Relaxed structures from a DFT study of a Si vacancy near the interface of SiO2 on relaxed Si0.5Ge0.5(001)

They can include metastable forms and reference structures, such as a clean host or a free molecule. Learned potentials proposed many of the starting structures, and made any amorphous part.

A periodic cell (Ge47H4O72Si88, charge -2), relaxed in HSE06:
211
Lattice="11.1006 0 0 0 11.1006 0 0.0499 0.6202 30.3851" pbc="T T T"
O 10.992 0.37 0.345
O 5.495 9.069 0.38
Ge 6.626 1.118 0.477
O 9.922 5.662 0.451
O 3.583 10.81 0.516
Ge 1.517 7.264 0.621
Si 4.506 4.775 0.743
Si 1.006 1.492 0.768
Si 9.971 10.289 0.864
Si 6.484 6.094 1.047
Si 9.243 4.361 1.232
Si 2.757 0.348 1.819
Ge 5.683 2.961 1.823
Si 5.882 8.261 1.777
Si 8.245 0.2 2.034
Si 2.777 5.771 1.992
Ge 11.054 3.088 2.093
Ge 0.057 8.593 2.083
Si 7.358 4.556 2.761
Ge 4.204 1.646 3.248
Ge 9.548 7.007 3.161
Ge 4.199 7.275 3.239
Si 7.033 9.757 3.311
Si 1.547 9.985 3.307
Ge 9.637 1.631 3.431
Si 1.452 4.411 3.401
Ge 5.716 5.706 4.447
Ge 5.596 0.141 4.611
Si 8.344 3.209 4.642
Ge 0.063 0.201 4.688
Si 2.876 3.044 4.699
Ge 0.009 5.837 4.682
Si 8.473 8.519 4.705
Si 2.871 8.64 4.704
Ge 7.028 1.657 5.969
Si 4.273 4.438 6.011
Ge 7.028 7.122 6.011
Ge 1.491 1.628 6.066
Si 9.765 4.416 6.087
Ge 1.499 7.184 6.055
Si 9.765 9.932 6.081
Si 4.218 9.96 6.097
Si 8.394 0.238 7.398
Ge 5.619 3.031 7.422
Si 2.874 5.756 7.413
Ge 5.647 8.57 7.426
Si 2.838 0.202 7.466
Ge 0.086 3.054 7.453
Si 8.375 5.745 7.451
Ge 0.086 8.588 7.474
Ge 4.199 1.631 8.838
Ge 9.762 1.619 8.823
Si 1.509 4.408 8.824
Si 7.038 4.375 8.842
Ge 4.21 7.173 8.82
Ge 9.733 7.164 8.838
Si 7.043 9.967 8.801
Si 1.494 9.944 8.871
Ge 0.073 0.211 10.246
Si 8.412 3.024 10.222
Si 2.848 3.052 10.224
Ge 0.057 5.73 10.214
Ge 5.608 5.745 10.214
Si 2.856 8.566 10.237
Si 8.366 8.601 10.203
Ge 5.632 11.308 10.22
Ge 7.057 1.631 11.632
Ge 1.503 1.652 11.643
Si 4.195 4.401 11.618
Si 9.752 4.369 11.629
Ge 1.483 7.124 11.611
Ge 7.012 7.174 11.612
Si 4.226 9.936 11.607
Si 9.729 9.932 11.587
Ge 11.114 8.532 12.937
Ge 5.646 3.097 13.001
Si 2.813 5.696 13.037
Si 8.367 5.732 12.98
Ge 5.583 8.561 13.04
Si 2.891 11.308 12.985
Si 8.412 11.288 13.006
Ge 0.078 3.06 13.066
Si 1.434 9.923 14.229
Ge 4.303 1.634 14.377
Ge 9.747 1.622 14.421
Ge 4.105 7.143 14.429
Ge 9.754 7.066 14.375
Si 7.076 9.896 14.375
Si 1.493 4.375 14.528
Si 6.986 4.491 14.454
Si 8.428 8.517 15.743
Si 2.643 8.558 15.709
Ge 0.12 11.258 15.724
Si 2.86 2.911 15.848
Si 8.356 3.068 15.76
Ge 5.758 11.293 15.77
Ge 0.087 5.798 15.934
Ge 5.552 5.874 15.908
Ge 3.787 10.302 16.813
Si 2.047 0.89 16.922
Si 10.228 9.469 16.94
Si 7.166 1.611 17.134
Si 0.853 7.8 17.104
Si 4.249 4.299 17.198
Si 6.989 7.349 17.216
Ge 9.849 4.197 17.277
H 10.834 3.127 17.774
O 8.353 0.989 18.119
O 7.67 6.241 18.188
O 3.305 5.096 18.335
O 6.398 8.483 18.267
H 3.971 9.93 18.28
Si 5.507 2.673 18.365
O 9.838 9.934 18.482
O 1.855 0.774 18.588
O 4.348 1.577 18.762
O 1.045 7.675 18.766
Si 8.809 5.468 19.024
Si 8.92 11.044 19.209
Si 2.919 1.567 19.512
O 0.894 5.191 19.479
O 2.259 3.02 19.595
Si 2.382 4.598 19.568
O 9.839 6.59 19.604
O 6.134 3.134 19.791
Si 0.334 6.671 19.82
Si 6.561 9.094 19.753
O 7.618 10.308 19.84
O 9.819 0.703 20.348
O 8.091 4.775 20.313
O 5.117 9.624 20.293
Si 6.664 4.22 20.838
O 7.038 7.947 20.81
O 5.549 5.386 20.927
O 3.201 1.044 21.001
O 2.971 5.019 21.003
O 3.88 7.432 21.056
O 0.646 7.035 21.36
Si 4.317 8.916 21.518
Si 4.169 5.921 21.552
Si 10.441 11.455 21.813
O 3.029 9.756 21.979
O 0.95 11.479 21.996
O 9.99 9.934 22.058
O 6.843 3.471 22.248
Si 2.543 11.292 22.194
Si 6.824 7.952 22.418
O 5.409 8.708 22.716
O 9.824 1.324 22.938
O 6.854 6.46 23.009
Si 0.516 6.865 22.959
O 4.15 5.823 23.162
O 7.991 8.731 23.151
Si 9.522 9.106 23.346
O 11.057 5.436 23.45
O 10.549 7.907 23.534
O 3.09 0.654 23.64
O 1.945 7.114 23.657
Si 6.529 3.057 23.774
O 5.179 2.199 23.897
Si 9.298 1.973 24.323
O 7.695 2.078 24.285
O 9.914 3.433 24.446
Si 3.175 6.339 24.353
Si 7.122 5.912 24.515
O 6.466 4.432 24.641
Si 4.038 1.409 24.726
Si 10.112 4.995 24.692
O 8.712 5.791 24.676
O 9.496 9.944 24.683
O 2.687 5.065 25.194
O 3.942 7.368 25.315
O 3.135 2.512 25.458
O 9.72 1.161 25.648
O 6.517 6.984 25.561
Si 10.083 10.717 25.934
O 4.666 11.525 25.853
O 0.59 10.531 26.003
O 10.766 5.25 26.135
Si 3.081 3.909 26.248
Si 5.195 7.564 26.325
O 5.257 9.13 26.714
O 4.47 4.237 26.988
Si 4.473 10.498 27.118
O 2.88 10.23 27.239
O 9.431 10.111 27.274
O 1.966 3.805 27.372
Si 1.397 10.809 27.39
O 1.318 1.292 27.631
Si 10.421 4.929 27.691
O 5.016 6.701 27.666
O 10.669 3.343 28.004
O 8.892 5.376 27.976
Si 1.078 2.769 28.221
Si 5.028 5.164 28.195
O 6.512 4.606 28.487
O 0.303 5.784 28.642
Si 10.138 9.596 28.647
O 0.607 10.039 28.564
O 4.966 11.058 28.555
O 10.115 8.005 28.832
Si 7.826 5.234 29.198
O 4.138 5.108 29.531
H 7.386 2.131 29.568
O 1.562 2.786 29.745
Si 10.966 6.921 29.73
O 7.34 6.599 29.944
O 9.376 10.308 29.858
H 2.568 8.72 30.205
Si 5.088 11.147 30.213
O 8.506 4.272 30.312

A periodic cell (Ge47H4O72Si88, charge -3, net moment 1 μB), relaxed in HSE06:
211
Lattice="11.1006 0 0 0 11.1006 0 0.0499 0.6202 30.3851" pbc="T T T"
O 10.337 5.529 0.187
O 10.947 0.311 0.336
O 5.377 9.104 0.42
O 3.539 10.907 0.489
Ge 6.638 1.117 0.604
Ge 1.667 7.268 0.578
Si 4.695 4.732 0.798
Si 0.939 1.422 0.851
Si 6.613 6.216 0.868
Si 9.92 10.238 0.861
Si 9.499 4.382 0.998
Si 5.881 8.261 1.759
Si 2.71 0.297 1.866
Ge 5.589 2.868 2.016
Si 2.849 5.694 1.961
Ge 0.078 8.522 2.001
Si 8.236 0.102 2.107
Ge 10.955 2.973 2.194
Si 8.149 5.486 2.471
Ge 4.258 7.154 3.268
Si 6.913 9.729 3.35
Si 1.559 9.858 3.321
Ge 4.133 1.49 3.397
Si 1.444 4.341 3.372
Ge 9.694 7.098 3.4
Ge 9.524 1.543 3.578
Si 6.916 3.968 3.752
Ge 0.058 0.095 4.676
Si 2.805 2.979 4.749
Si 2.911 8.546 4.726
Ge 5.791 0.266 4.837
Ge 5.498 5.617 4.778
Ge 11.103 5.664 4.783
Si 8.349 8.511 4.761
Ge 8.041 2.453 5.391
Ge 1.422 1.555 6.105
Si 9.644 4.252 6.125
Ge 1.45 7.148 6.079
Ge 6.989 7.06 6.115
Si 9.698 9.918 6.105
Si 4.23 9.957 6.059
Si 4.107 4.316 6.223
Si 8.297 0.339 7.257
Ge 5.73 2.83 7.259
Si 2.831 0.157 7.475
Ge 0.04 3.005 7.51
Si 2.751 5.735 7.508
Si 8.347 5.66 7.515
Ge 0.022 8.563 7.489
Ge 5.594 8.569 7.458
Si 7.033 10.011 8.75
Ge 9.684 1.557 8.825
Ge 4.191 1.652 8.803
Si 6.918 4.294 8.828
Ge 4.167 7.146 8.849
Si 1.432 4.363 8.9
Ge 9.679 7.135 8.862
Si 1.455 9.919 8.871
Si 2.819 3.004 10.242
Si 8.344 2.994 10.212
Ge 5.575 5.709 10.227
Si 8.309 8.608 10.188
Ge 5.582 11.294 10.197
Ge 11.083 5.702 10.259
Si 2.809 8.543 10.253
Ge 0.027 11.283 10.254
Ge 7.008 1.598 11.634
Si 9.675 4.33 11.644
Si 4.154 4.372 11.631
Ge 1.437 7.097 11.629
Ge 6.964 7.166 11.61
Si 4.187 9.924 11.605
Si 9.682 9.907 11.593
Ge 1.457 1.628 11.654
Ge 11.067 8.511 12.948
Ge 5.608 3.071 13.014
Si 8.306 5.711 12.984
Ge 5.539 8.547 13.043
Si 2.85 11.289 12.99
Si 8.366 11.264 13.017
Ge 0.025 3.035 13.073
Si 2.775 5.668 13.051
Si 1.395 9.906 14.234
Ge 4.26 1.611 14.391
Ge 9.701 1.6 14.433
Ge 9.703 7.037 14.376
Ge 4.072 7.123 14.435
Si 7.028 9.873 14.386
Si 1.447 4.345 14.533
Si 6.941 4.471 14.472
Si 2.61 8.541 15.708
Si 8.382 8.491 15.749
Ge 0.085 11.242 15.736
Si 8.314 3.05 15.775
Ge 5.717 11.27 15.787
Si 2.817 2.89 15.865
Ge 0.047 5.774 15.931
Ge 5.516 5.859 15.929
Ge 3.744 10.28 16.834
Si 2.009 0.872 16.945
Si 10.192 9.438 16.927
Si 7.132 1.586 17.142
Si 0.819 7.778 17.084
Si 4.218 4.274 17.209
Si 6.96 7.328 17.244
Ge 9.818 4.177 17.285
H 10.804 3.113 17.796
O 8.332 0.966 18.122
O 7.651 6.231 18.227
O 6.377 8.457 18.316
H 3.924 9.898 18.302
Si 5.481 2.651 18.373
O 3.294 5.066 18.373
O 9.799 9.887 18.48
O 1.821 0.772 18.619
O 1.025 7.659 18.75
O 4.323 1.564 18.803
Si 8.799 5.45 19.04
Si 8.904 11.016 19.198
Si 2.892 1.553 19.541
O 0.887 5.183 19.519
Si 2.372 4.584 19.606
O 9.829 6.571 19.636
O 2.239 3.007 19.666
O 6.115 3.127 19.797
Si 0.327 6.67 19.817
Si 6.554 9.086 19.788
O 7.602 10.307 19.863
O 9.831 0.663 20.326
O 8.086 4.755 20.338
O 5.112 9.616 20.341
Si 6.656 4.2 20.845
O 7.051 7.963 20.868
O 3.169 1.013 21.03
O 2.964 5.022 21.038
O 5.549 5.374 20.954
O 3.898 7.424 21.132
O 0.671 7.088 21.342
Si 4.175 5.901 21.593
Si 4.327 8.914 21.576
Si 10.423 11.4 21.792
O 3.03 9.738 22.043
O 9.964 9.877 22.028
O 0.925 11.429 22.038
Si 2.523 11.27 22.23
O 6.822 3.445 22.257
Si 6.834 7.963 22.472
O 5.428 8.734 22.773
O 9.765 1.262 22.9
Si 0.524 6.85 22.927
O 6.83 6.463 23.047
O 4.159 5.775 23.203
O 8.01 8.703 23.24
O 11.001 5.414 23.311
Si 9.549 9.087 23.359
O 10.584 7.894 23.552
O 3.062 0.655 23.675
O 1.935 7.028 23.679
Si 6.51 3.036 23.782
O 5.132 2.222 23.921
Si 9.245 1.944 24.264
O 7.637 1.998 24.276
O 9.791 3.435 24.28
Si 3.183 6.297 24.389
Si 7.124 5.904 24.542
Si 10.086 4.969 24.572
O 6.508 4.407 24.657
O 8.721 5.821 24.685
O 9.598 9.975 24.663
Si 4.022 1.397 24.758
O 2.735 5.034 25.267
O 3.937 7.365 25.325
O 3.123 2.478 25.531
O 9.737 1.207 25.611
O 6.505 6.953 25.608
Si 10.135 10.774 25.92
O 4.685 11.503 25.86
O 10.859 5.137 25.962
O 0.641 10.63 26.029
Si 3.153 3.881 26.316
Si 5.177 7.547 26.357
O 5.247 9.11 26.763
O 4.584 4.178 26.983
Si 4.494 10.505 27.155
O 9.468 10.166 27.252
O 2.899 10.259 27.284
Si 1.432 10.876 27.431
O 2.125 3.817 27.523
Si 10.581 4.998 27.552
O 1.377 1.351 27.699
O 4.97 6.664 27.685
O 9.075 5.486 27.876
O 10.781 3.447 28.019
Si 5.152 5.12 28.177
Si 1.152 2.817 28.319
O 6.693 4.667 28.3
O 0.548 5.956 28.294
Si 10.163 9.633 28.625
O 0.621 10.116 28.591
O 4.997 11.095 28.576
O 10.229 8.039 28.749
Si 7.965 5.323 29.053
Si 0.142 6.984 29.497
O 4.398 4.965 29.583
H 7.355 2.239 29.707
O 7.434 6.7 29.741
O 9.34 10.263 29.839
O 1.52 2.803 29.868
O 8.592 4.347 30.187
Si 5.06 11.203 30.25
H 2.726 8.865 30.356

A periodic cell (Ge47H4O72Si88, charge -4), relaxed in HSE06:
211
Lattice="11.1006 0 0 0 11.1006 0 0.0499 0.6202 30.3851" pbc="T T T"
O 10.354 5.524 0.156
O 10.941 0.336 0.317
O 5.369 9.149 0.428
O 3.519 10.942 0.486
Ge 6.632 1.157 0.613
Ge 1.665 7.299 0.582
Si 4.697 4.77 0.781
Si 6.607 6.269 0.831
Si 0.925 1.448 0.857
Si 9.915 10.27 0.867
Si 9.491 4.408 0.988
Si 5.872 8.297 1.765
Si 2.699 0.335 1.875
Ge 5.591 2.925 2.012
Si 2.852 5.721 1.958
Ge 0.079 8.558 2.009
Si 8.234 0.134 2.114
Ge 10.93 2.989 2.198
Si 8.146 5.559 2.423
Ge 4.244 7.2 3.266
Si 1.54 9.902 3.343
Ge 4.144 1.521 3.39
Si 1.434 4.361 3.361
Ge 9.7 7.127 3.401
Si 6.922 9.756 3.365
Ge 9.487 1.582 3.612
Si 6.936 4.054 3.712
Ge 0.007 0.105 4.706
Si 2.793 2.99 4.736
Ge 5.489 5.651 4.75
Si 2.909 8.585 4.731
Ge 11.098 5.675 4.785
Si 8.358 8.529 4.776
Ge 5.816 0.315 4.859
Ge 7.912 2.494 5.381
Ge 1.415 1.558 6.102
Si 9.61 4.242 6.084
Ge 1.468 7.145 6.077
Ge 6.985 7.066 6.11
Si 4.251 9.976 6.066
Si 4.117 4.32 6.196
Si 9.679 9.908 6.175
Ge 5.743 2.832 7.229
Si 8.195 0.275 7.277
Si 2.83 0.155 7.473
Ge 11.094 2.983 7.492
Si 2.752 5.709 7.497
Si 8.354 5.656 7.499
Ge 0.042 8.538 7.488
Ge 5.6 8.566 7.47
Ge 9.649 1.49 8.796
Ge 4.215 1.632 8.791
Si 6.936 4.279 8.816
Ge 4.168 7.123 8.84
Si 7.07 9.939 8.798
Si 1.421 4.324 8.879
Ge 9.69 7.114 8.864
Si 1.462 9.905 8.874
Si 2.825 2.974 10.227
Si 8.354 2.961 10.197
Ge 5.58 5.683 10.22
Si 2.817 8.524 10.249
Si 8.313 8.547 10.228
Ge 0.025 11.271 10.247
Ge 5.597 11.258 10.19
Ge 11.09 5.669 10.252
Ge 1.468 1.599 11.65
Ge 7.01 1.577 11.627
Si 4.152 4.348 11.62
Si 9.68 4.296 11.637
Ge 1.44 7.075 11.621
Ge 6.972 7.114 11.634
Si 4.195 9.903 11.605
Si 9.69 9.884 11.593
Ge 11.073 8.49 12.948
Ge 5.608 3.048 13.009
Si 2.778 5.646 13.044
Si 8.314 5.662 12.996
Ge 5.547 8.522 13.041
Si 8.37 11.243 13.014
Si 2.856 11.265 12.99
Ge 0.032 3.006 13.067
Si 1.4 9.884 14.235
Ge 4.265 1.588 14.392
Ge 9.704 1.58 14.431
Ge 9.707 7.013 14.375
Ge 4.073 7.104 14.431
Si 7.032 9.853 14.386
Si 1.449 4.323 14.527
Si 6.942 4.438 14.476
Si 2.614 8.521 15.709
Si 8.387 8.471 15.748
Ge 0.087 11.222 15.735
Si 8.313 3.023 15.78
Ge 5.723 11.248 15.794
Si 2.82 2.871 15.863
Ge 0.053 5.755 15.93
Ge 5.519 5.841 15.925
Ge 3.745 10.262 16.838
Si 2.011 0.854 16.945
Si 10.196 9.419 16.927
Si 7.132 1.565 17.148
Si 0.822 7.761 17.081
Si 4.219 4.258 17.204
Si 6.959 7.315 17.24
Ge 9.817 4.16 17.281
H 10.796 3.101 17.817
O 8.338 0.957 18.133
O 7.645 6.223 18.235
O 6.378 8.447 18.317
H 3.916 9.884 18.309
Si 5.483 2.638 18.37
O 3.295 5.05 18.375
O 9.805 9.87 18.485
O 1.821 0.762 18.624
O 4.325 1.555 18.814
O 1.03 7.647 18.751
Si 8.8 5.437 19.033
Si 8.912 11.002 19.197
Si 2.891 1.545 19.541
O 0.886 5.173 19.53
Si 2.373 4.574 19.607
O 9.827 6.56 19.635
O 2.237 2.998 19.679
O 6.111 3.122 19.798
Si 0.325 6.662 19.813
Si 6.558 9.079 19.785
O 7.611 10.295 19.869
O 9.84 0.653 20.327
O 8.089 4.747 20.338
O 5.119 9.615 20.344
Si 6.655 4.198 20.839
O 7.052 7.958 20.87
O 3.167 1.007 21.034
O 2.966 5.02 21.038
O 5.551 5.375 20.951
O 3.899 7.425 21.13
O 0.662 7.091 21.339
Si 4.176 5.901 21.588
Si 4.331 8.913 21.575
Si 10.424 11.398 21.795
O 3.035 9.736 22.049
O 9.961 9.877 22.038
O 0.925 11.422 22.049
Si 2.525 11.268 22.235
O 6.82 3.45 22.257
Si 6.835 7.96 22.471
O 5.43 8.732 22.774
O 9.765 1.267 22.897
Si 0.519 6.854 22.922
O 6.83 6.46 23.045
O 4.16 5.778 23.2
O 8.009 8.699 23.244
O 10.993 5.418 23.306
Si 9.547 9.088 23.368
O 10.585 7.898 23.559
O 3.062 0.658 23.679
O 1.933 7.033 23.666
Si 6.507 3.042 23.781
O 5.127 2.233 23.918
O 7.632 1.998 24.269
Si 9.239 1.95 24.259
O 9.776 3.444 24.271
Si 3.183 6.309 24.382
Si 7.121 5.911 24.544
Si 10.081 4.976 24.57
O 6.511 4.412 24.659
O 8.719 5.832 24.688
O 9.591 9.978 24.67
Si 4.018 1.41 24.76
O 2.731 5.053 25.265
O 3.935 7.39 25.304
O 3.115 2.497 25.519
O 9.732 1.216 25.605
O 6.498 6.969 25.598
Si 10.13 10.784 25.924
O 4.684 11.526 25.864
O 10.861 5.14 25.953
O 0.636 10.643 26.026
Si 3.149 3.897 26.313
Si 5.169 7.569 26.345
O 5.239 9.133 26.754
O 4.583 4.193 26.969
Si 4.49 10.528 27.162
O 9.463 10.185 27.256
O 2.893 10.283 27.276
Si 1.425 10.898 27.431
O 2.123 3.833 27.519
Si 10.582 5.024 27.548
O 1.364 1.375 27.687
O 4.951 6.683 27.664
O 9.074 5.512 27.856
O 10.78 3.476 28.021
Si 5.146 5.142 28.165
Si 1.148 2.838 28.323
O 6.691 4.701 28.272
O 0.554 5.994 28.266
Si 10.159 9.653 28.635
O 0.616 10.139 28.589
O 4.988 11.12 28.578
O 10.229 8.06 28.744
Si 7.958 5.363 29.035
Si 0.154 7.008 29.49
O 4.386 4.992 29.563
H 7.353 2.253 29.705
O 7.421 6.751 29.69
O 9.335 10.284 29.842
O 1.521 2.82 29.866
O 8.574 4.388 30.171
H 2.721 8.888 30.342
Si 5.049 11.246 30.263

A periodic cell (Ge47H4O72Si88), relaxed in HSE06:
211
Lattice="11.1006 0 0 0 11.1006 0 0.0499 0.6202 30.3851" pbc="T T T"
O 10.638 5.345 0.21
O 10.958 0.399 0.363
O 3.502 11.062 0.412
Ge 1.776 7.284 0.526
O 5.295 9.228 0.467
Ge 6.646 1.183 0.586
Si 4.805 4.742 0.846
Si 6.635 6.309 0.817
Si 9.947 10.296 0.811
Si 0.857 1.549 0.95
Si 9.542 4.43 0.986
Si 5.826 8.306 1.715
Si 2.732 0.435 1.81
Si 2.873 5.664 1.932
Ge 0.178 8.604 1.887
Si 8.21 0.117 2.076
Ge 5.876 2.974 2.155
Ge 10.75 2.963 2.4
Si 8.265 5.719 2.374
Ge 4.26 7.142 3.231
Ge 4.193 1.633 3.304
Si 1.41 4.355 3.345
Ge 9.803 7.268 3.318
Si 6.962 9.686 3.288
Si 1.564 9.964 3.253
Ge 9.245 1.49 3.777
Si 7.4 4.239 3.928
Ge 5.553 11.154 4.603
Ge 0.015 0.111 4.707
Si 2.801 3.003 4.704
Ge 0.029 5.775 4.701
Si 2.88 8.56 4.67
Ge 5.625 5.701 4.763
Si 8.398 8.544 4.76
Ge 7.238 1.459 5.744
Si 9.437 4.44 5.802
Ge 1.395 1.601 6.053
Si 4.18 4.338 6.086
Ge 1.506 7.143 6.061
Ge 6.988 7.173 6.137
Si 9.779 9.848 6.149
Si 4.152 9.922 6.093
Ge 5.753 2.947 7.278
Ge 10.943 3.038 7.273
Si 2.783 0.192 7.447
Si 8.378 11.227 7.431
Si 2.806 5.689 7.458
Si 8.358 5.743 7.456
Ge 0.099 8.51 7.509
Ge 5.553 8.586 7.488
Ge 4.247 1.582 8.75
Si 1.351 4.337 8.741
Ge 9.704 1.581 8.8
Si 7.028 4.331 8.806
Ge 4.153 7.118 8.842
Si 6.992 9.924 8.845
Ge 9.733 7.113 8.864
Si 1.477 9.918 8.876
Si 2.804 3.001 10.108
Si 8.371 2.979 10.213
Ge 0.024 5.668 10.233
Ge 5.576 5.685 10.194
Si 8.337 8.545 10.206
Ge 0.041 11.286 10.227
Ge 5.597 11.283 10.238
Si 2.817 8.528 10.252
Ge 1.497 1.611 11.601
Ge 7.018 1.606 11.641
Si 4.127 4.35 11.565
Si 9.714 4.313 11.628
Ge 1.442 7.085 11.62
Ge 6.98 7.117 11.603
Si 4.195 9.893 11.611
Si 9.693 9.902 11.573
Ge 11.066 8.499 12.938
Ge 0.06 3.009 13.041
Ge 5.585 3.067 12.983
Si 2.784 5.652 13.023
Si 8.335 5.685 12.971
Ge 5.557 8.516 13.035
Si 2.859 11.269 12.973
Si 8.38 11.253 13.002
Si 1.4 9.89 14.22
Ge 4.265 1.591 14.367
Ge 9.729 1.579 14.413
Si 6.947 4.461 14.438
Ge 9.703 7.027 14.377
Ge 4.084 7.095 14.423
Si 7.044 9.86 14.373
Si 1.456 4.334 14.511
Si 8.328 3.04 15.734
Si 2.618 8.523 15.688
Ge 0.097 11.22 15.729
Si 2.82 2.867 15.828
Si 8.381 8.481 15.755
Ge 5.729 11.265 15.766
Ge 0.051 5.757 15.921
Ge 5.543 5.843 15.91
Ge 3.763 10.259 16.809
Si 2.027 0.853 16.933
Si 10.195 9.427 16.933
Si 7.154 1.588 17.128
Si 0.828 7.762 17.084
Si 4.234 4.244 17.153
Ge 9.823 4.15 17.27
Si 6.96 7.32 17.27
H 10.814 3.066 17.722
O 8.378 0.97 18.064
O 7.675 6.194 18.188
O 3.329 5.089 18.276
H 3.961 9.864 18.268
Si 5.476 2.633 18.359
O 6.379 8.413 18.361
O 9.792 9.883 18.47
O 1.85 0.755 18.596
O 1.028 7.632 18.738
O 4.366 1.497 18.785
Si 8.799 5.414 19.04
Si 8.897 11.024 19.181
O 0.915 5.133 19.388
Si 2.927 1.534 19.524
Si 2.42 4.589 19.519
O 2.33 3.011 19.554
O 9.851 6.517 19.612
O 6.027 3.223 19.761
Si 0.352 6.596 19.786
Si 6.537 9.111 19.817
O 7.558 10.356 19.795
O 9.797 0.657 20.328
O 8.063 4.737 20.327
O 5.084 9.637 20.336
Si 6.604 4.252 20.838
O 2.999 5.047 20.942
O 3.142 1.044 21.034
O 5.566 5.479 20.986
O 7.081 8.076 20.954
O 3.862 7.479 21.157
O 0.736 6.897 21.322
Si 4.148 5.953 21.583
Si 4.292 8.97 21.592
Si 10.375 11.389 21.803
O 2.979 9.782 22.036
O 10.007 9.835 22.012
O 0.873 11.506 22.037
O 6.714 3.464 22.233
Si 2.466 11.312 22.233
Si 6.827 8.112 22.559
O 5.386 8.834 22.801
O 9.63 1.188 22.914
Si 0.424 6.654 22.886
O 6.844 6.608 23.123
O 4.054 5.795 23.186
O 10.927 5.197 23.268
O 10.306 7.606 23.288
O 7.969 8.925 23.344
Si 9.575 9.015 23.321
O 2.974 0.681 23.694
Si 6.378 3.088 23.762
O 1.758 6.908 23.77
O 5.014 2.258 23.938
Si 9.111 1.851 24.291
O 7.53 2.093 24.262
Si 3.094 6.254 24.411
O 9.852 3.246 24.503
O 6.317 4.471 24.609
Si 10.04 4.828 24.576
Si 7.061 5.911 24.566
O 8.638 5.621 24.702
O 10.06 9.699 24.666
Si 3.949 1.386 24.781
O 2.768 4.967 25.318
O 3.864 7.334 25.335
O 9.386 0.924 25.578
O 3.068 2.402 25.67
O 6.459 6.933 25.682
O 4.65 11.452 25.83
O 10.856 5.186 25.917
Si 10.143 10.657 25.925
O 0.61 10.939 26.187
Si 3.159 3.835 26.393
Si 5.094 7.51 26.381
O 5.139 9.07 26.828
O 4.607 4.084 27.06
O 9.497 9.934 27.222
Si 4.452 10.51 27.152
O 2.86 10.358 27.392
Si 10.612 5.094 27.5
O 2.17 3.857 27.649
Si 1.406 10.996 27.589
O 4.876 6.611 27.714
O 9.127 5.612 27.885
O 10.79 3.562 28.037
O 1.398 1.415 28.091
Si 5.175 5.085 28.191
O 0.591 6.091 28.192
O 6.747 4.727 28.266
Si 1.134 2.949 28.467
O 5.024 11.138 28.556
Si 10.145 9.595 28.663
O 0.596 10.087 28.653
Si 7.994 5.412 29.013
O 10.187 8.037 29.032
Si 0.228 6.971 29.505
H 7.438 2.315 29.742
O 4.542 4.882 29.67
O 7.446 6.787 29.713
O 9.313 10.376 29.806
O 1.344 3.106 30.06
O 8.599 4.459 30.191
Si 5.028 11.3 30.196
H 2.862 8.873 30.351
